First-principles data

compound  system  theory  remark  result
acid-promoted hydrolysis of the Si–C linkage in SiF3–CH2SiH3 (model compound for SiC or SiCO) with aqueous H3O⁺  3 further explicit waters, etchant at 1 mol/L, associative path  PBE0-D3(BJ)/SMD//B3LYP-D4  this method missed its lab check; in ωB97M-V/SMD it lies below a neighboring minimum, so is no barrier from that side; the vibrations don't confirm a saddle; probably too high, as the hydronium must stay beside the bond  Gibbs energy of the first transition state relative to the separated reactants (Si-O forms, 25 °C) 64.0 kJ/mol
aqueous oxidation of the Si-Si bond of SiH-Si under the dimer of a nine-atom cage cut from Si(100) and capped with H (a cluster model of silicon) by H2O2  3 further explicit waters, etchant at 1 mol/L, multistep oxidation  ωB97M-V/C-PCM//B3LYP-D4  this method missed its lab check; in ωB97M-V/SMD it lies below a neighboring minimum, so is no barrier from that side  Gibbs energy of the first transition state relative to the separated reactants (Si-O forms and 2 H transfers, 25 °C) 103.0 kJ/mol
the aqueous oxidation of the Si-Si bond of Si(OH)-Si at a corner of a ten-atom cage cut from silicon and capped with H, as on a (111) face (a cluster model of silicon) by H2O2  3 further explicit waters, etchant at 1 mol/L, multistep oxidation  ωB97M-V/SMD//B3LYP-D4  this method missed its lab check; in ωB97M-V/SMD it lies below a neighboring minimum, so is no barrier from that side  Gibbs energy of the first transition state relative to the separated reactants (Si-O forms and H transfer, 25 °C) 80.7 kJ/mol
reaction in which H2O2 oxidizes the Si-Si bond of the silicon model cluster Si(OH)3-SiH3 in water  2 further explicit waters, etchant at 1 mol/L, multistep oxidation  PBE0-D3(BJ)/SMD//B3LYP-D4  this method missed its lab check; in ωB97M-V/SMD it lies below a neighboring minimum, so is no barrier from that side  Gibbs energy of the first transition state relative to the separated reactants (Si-O forms and 2 H transfers, 25 °C) 72.9 kJ/mol; Gibbs energy of the second transition state relative to the separated reactants (H transfer, 25 °C) 73.6 kJ/mol
aqueous cleavage of the Si-Cl bond of Si(SiH3)3-Cl (a cluster model of silicon after a halogen's etch) by HO2⁻ (keeping its O-O bond)  3 further explicit waters, etchant at 1 mol/L, associative path  PBE0-D3(BJ)/SMD//B3LYP-D4  this method missed its lab check; no saddle was found, so a constrained structure stands in for it; in ωB97M-V/SMD it lies below a neighboring minimum, so is no barrier from that side  Gibbs energy of the first transition state relative to the separated reactants (Si-O forms, 25 °C) 29.6 kJ/mol
aqueous oxidation of the Ge-Ge bond of Ge(GeH3)(OH)2-GeH3 (a cluster model of germanium) by peracetic acid with HF  3 further explicit waters, etchant at 1 mol/L, its parts already together, multistep oxidation  ωB97M-V/SMD//B3LYP-D4  this method missed its lab check; no saddle was found, so a constrained structure stands in for it  Gibbs energy of the first transition state relative to the separated reactants (Ge-O forms, 25 °C) 55.3 kJ/mol
breaking of the Si-Ge bond in a cluster model of SiGe, Si(GeH3)F2-GeH3, on reaction with HF2⁻ in the aqueous phase  3 further explicit waters, etchant at 1 mol/L, associative path  PBE0-D3(BJ)/SMD//B3LYP-D4  this method missed its lab check; in ωB97M-V/SMD it lies below a neighboring minimum, so is no barrier from that side  Gibbs energy of the first transition state relative to the separated reactants (Si-F forms, 25 °C) 27.0 kJ/mol
splitting of the silicon–fluorine bond of SiH2(SiH3)–F (a cluster mimicking silicon etched with a halogen) by solvent water with assistance from HF  3 further explicit waters, etchant at 1 mol/L, associative path  ωB97M-V/SMD//B3LYP-D4  this method missed its lab check; no saddle was found, so a constrained structure stands in for it  Gibbs energy of the first transition state relative to the separated reactants (Si-O forms, 25 °C) 36.9 kJ/mol
breaking of the Si-Ge bond in a cluster model of SiGe, SiH2F-GeH3, on reaction with HF2⁻ in the aqueous phase  3 further explicit waters, etchant at 1 mol/L, associative path  PBE0-D3(BJ)/SMD//B3LYP-D4  this method missed its lab check; no saddle was found, so a constrained structure stands in for it  Gibbs energy of the first transition state relative to the separated reactants (Si-F forms, 25 °C) 33.4 kJ/mol
aqueous Si–N bond cleavage in SiF3-NHSiH3 (Si3N4 cluster model) by H2O with the assistance of H3PO4  3 further explicit waters, etchant at 1 mol/L, associative path  ωB97M-V/SMD//B3LYP-D4  this method missed its lab check; no saddle was found, so a constrained structure stands in for it  Gibbs energy of the first transition state relative to the separated reactants (Si-O forms, 25 °C) 26.5 kJ/mol; Gibbs energy of the sixth transition state relative to the separated reactants (Si-N breaks, 25 °C) 1.4 kJ/mol
aqueous Si-Br hydrolysis on post-halogen-etch Si (SiH2(SiH3)-Br cluster) with H3O⁺ as the acid  3 further explicit waters, etchant at 1 mol/L, associative path  ωB97M-V/C-PCM//B3LYP-D4  this method missed its lab check; no saddle was found, so a constrained structure stands in for it; probably too high, as the hydronium must stay beside the bond  Gibbs energy of the first transition state relative to the separated reactants (Si-O forms, 25 °C) 69.2 kJ/mol
aqueous H2O2 oxidation of the Ge–H bond in the SiGe model cluster GeH(SiH3)F–H  3 further explicit waters, etchant at 1 mol/L, multistep oxidation  r²SCAN-D4/SMD//B3LYP-D4  this method missed its lab check; in ωB97M-V/SMD it lies below a neighboring minimum, so is no barrier from that side  Gibbs energy of the first transition state relative to the separated reactants (Ge-O forms and 2 H transfers, 25 °C) 44.0 kJ/mol
Si–O bond breaking by HF2⁻(aq) in the SiF3-OB(OH)2 cluster model of borosilicate glass  3 further explicit waters, etchant at 1 mol/L, associative path  ωB97M-V/C-PCM//B3LYP-D4  this method missed its lab check; no saddle was found, so a constrained structure stands in for it  Gibbs energy of the first transition state relative to the separated reactants (Si-F forms, 25 °C) 19.3 kJ/mol
cleavage of the Si–O bond by H3PO4 in water for the SiF3-OSi(OH)F2 cluster model of SiO2  3 further explicit waters, etchant at 1 mol/L, associative path  r²SCAN-D4/SMD//B3LYP-D4  this method missed its lab check; the vibrations don't confirm a saddle  Gibbs energy of the first transition state relative to the separated reactants (Si-O forms and H transfer, 25 °C) 18.2 kJ/mol
aqueous cleavage of the Si-O bond of Si(OSi(OH)3)2(OH)-OSi(OH)3 (a cluster model of SiO2) by water  3 further explicit waters, in pure water, associative path  ωB97M-V/C-PCM//B3LYP-D4  this method missed its lab check; in ωB97M-V/SMD it lies below a neighboring minimum, so is no barrier from that side  Gibbs energy of the first transition state relative to the separated reactants (Si-O forms and H transfer, 25 °C) 74.2 kJ/mol
the aqueous oxidation of the Ge-Si bond of GeH(SiH3)(OH)-SiH3 (a cluster model of SiGe) by HO2⁻  3 further explicit waters, etchant at 1 mol/L, multistep oxidation  r²SCAN-D4/SMD//B3LYP-D4  this method missed its lab check; the vibrations don't confirm a saddle  Gibbs energy of the first transition state relative to the separated reactants (Si-O forms, 25 °C) 21.8 kJ/mol
Si–Ge bond oxidation in Si(OH)3-GeH3 (SiGe cluster model) by aqueous H2O2  3 further explicit waters, etchant at 1 mol/L, multistep oxidation  r²SCAN-D4/SMD//B3LYP-D4  this method missed its lab check; in ωB97M-V/SMD it lies below a neighboring minimum, so is no barrier from that side  Gibbs energy of the first transition state relative to the separated reactants (Si-O forms and H transfer, 25 °C) 56.0 kJ/mol
the aqueous cleavage of the Si-F bond of SiH2(SiH3)-F (a cluster model of silicon after a halogen's etch) by water  3 further explicit waters, in pure water, associative path  LC-ωPBE-D3(BJ)/SMD//B3LYP-D4  this method missed its lab check; no saddle was found, so a constrained structure stands in for it  Gibbs energy of the first transition state relative to the separated reactants (Si-O forms, 25 °C) 23.0 kJ/mol
the aqueous oxidation of the Si-Ge bond of SiH2(OH)-Ge(GeH3)3 (a cluster model of SiGe) by H2O2  3 further explicit waters, etchant at 1 mol/L, multistep oxidation  ωB97M-V/C-PCM//B3LYP-D4  this method missed its lab check; in ωB97M-V/SMD it lies below a neighboring minimum, so is no barrier from that side  Gibbs energy of the first transition state relative to the separated reactants (Si-O forms and 2 H transfers, 25 °C) 90.5 kJ/mol; Gibbs energy of the second transition state relative to the separated reactants (2 H transfers, 25 °C) 90.2 kJ/mol
the aqueous cleavage of the Si-Si bond of SiHF2-SiH3 (a cluster model of silicon) by OH⁻  3 further explicit waters, etchant at 1 mol/L, associative path  PBE0-D3(BJ)/SMD//B3LYP-D4  this method missed its lab check; no saddle was found, so a constrained structure stands in for it  Gibbs energy of the first transition state relative to the separated reactants (Si-O forms and H transfer, 25 °C) 36.1 kJ/mol